{"compound": "N4 Nb4 O12 Ti1 Zr3", "space_group": "P1", "method": "HSE06 hybrid DFT", "remark": "without LO-TO splitting", "highest Γ-point phonon frequency [cm-1]": 840}
{"compound": "YHfZrPt2AuSb4", "space_group": "I212121", "method": "an independent-particle absorption spectrum (r2SCAN, shifted to HSE06's gap)", "computed optical absorption edge minus bandgap [eV]": 0.19, "birefringence value (Δn) at λ = 589 nm": 0.543, "index of refraction at 589 nm": 4.93}